Calculations on GaInKNaF6 (F-43m, No. 216) with optB88-vdW yield a volume of 14.7 A^3/atom.